Calculated properties

When ZnSc2CrO6 (P1) is calculated with r2SCAN+U, the formation energy is -2.9 eV/atom.